Q: What does r2SCAN give for the (411) surface of cubic Fe7Ir (space group Im-3m, No. 229)?
A: The E_surf is 2.65 J m-2.

Task: estimate the r2SCAN result for Zr2CuSb3 (space group P-4m2).
Answer: ΔHf -0.53 eV per atom

Q: What does HSE06 give for tetragonal MgBeSn2P4 (space group I-4, No. 82)?
A: The calculated direct gap Eg^dir is 1.94 eV and the calculated band-gap energy (incl. SOC) is 1.84 eV.

Q: What does MPB, on r2SCAN with the gap of HSE06 give for 1:2 ordered perovskite Ba3ZnTa2O9?
A: The short-wavelength limit of anomalous group-velocity dispersion in a waveguide is 577 nm.

Q: What does r2SCAN+rVV10 give for the (111) surface of monoclinic Ca2InTaO6 (space group P2_1/c, No. 14)?
A: The E_surf is 1.59 J m-2.

Q: What does linear response in r2SCAN give for Sn4P3 (space group R-3m)?
A: The electron-phonon coupling constant λ (r2SCAN) is 0.44.

Q: What does r2SCANh give for CdBeSe2 (space group Pna21)?
A: The average volume per atom is 22.1 Å^3/atom.

Q: What does r2SCAN give for NaAg2In5 (space group Immm)?
A: The ΔHf is -0.09 eV per atom.

Q: What does r2SCAN give for CaPtCd2 (space group Pnma)?
A: The RMS Fermi velocity vF,rms is 5.26 10⁵ m/s, the ωp (E ∥ a) is 3.57 eV, the b-axis plasma energy ħω_p is 4.39 eV and the plasma energy along the c direction is 3.64 eV.

Q: What does r2SCAN give for Sc3Hf2N4 (space group C2/m)?
A: The ΔHf is -1.88 eV per atom.

Q: What does r2SCAN+rVV10 with independent particles and HSE06's gap, where absorption reaches 1 per μm give for orthorhombic Rb2LiNbSe4 (space group Fddd, No. 70)?
A: The threshold energy hν for an absorption coefficient of 1 per micron is 2.81 eV.

Q: What does r2SCAN give for AgIn (space group Pm-3m)?
A: The net magnetic moment μ is 0.00 μ_B/atom.